Computed values

r2SCAN+rVV10 predicts that tetragonal (P42/nmc) HfO2 with Sr on 6.25% of the cation sites and W on 6.25% of the cation sites (stress-free, one quasi-random Hf28Sr2W2O64 cell) (remark: the tetragonal cell is distorted, and is tetragonal only on average) has a Bader charge of Sr (average) of 1.59 e, a Bader charge of Hf (average) of 2.73 e, a Bader charge of W (average) of 3.09 e and a Bader charge of O (average) of -1.34 e.